Within DFT-PBEsol, ZrTaNbRu3 [P4mm] (remark: without LO-TO splitting) is found to have a top zone-centre optical mode of 219 cm-1.
ordered Ga$_{0.5}$Al$_{0.5}$N [P3m1, no. 156] (pressure: 6 GPa) was studied in DFT-PBEsol (remark: without LO-TO splitting), where its top zone-centre optical mode equals 726 cm-1.
Ba2Mg3In [R-3m] was studied in HISS (remark: without LO-TO splitting), where its top zone-centre optical mode equals 213 cm-1.
GaYN$_2$ [P-4m2, no. 115] was studied in AM05 (remark: without LO-TO splitting), where its top zone-centre optical mode equals 597 cm-1.
HfPb2 [P4/nmm] (on the lattice of HfSb2) was studied in SevenNet-l3i5 (machine-learned potential) (remark: without LO-TO splitting), where its top zone-centre optical mode equals 131 cm-1.
Within PET-OMAD-S+D3(BJ) (machine-learned potential), Al$_2$CS [P-4m2, no. 115] (remark: without LO-TO splitting) is found to have a top zone-centre optical mode of 735 cm-1.
ordered Ga$_{0.5}$Al$_{0.5}$P$_{0.5}$Sb$_{0.5}$ [I2$_1$2$_1$2$_1$, no. 24] was studied in DFT (LDA) (remark: without LO-TO splitting), where its top zone-centre optical mode equals 389 cm-1.
Within PET-OMAD-S (machine-learned potential), Mo$_2$V$_5$ [I4/mmm, no. 139] (fixed Ta$_5$Mo$_2$ cell) (remark: without LO-TO splitting) is found to have a top zone-centre optical mode of 202 cm-1.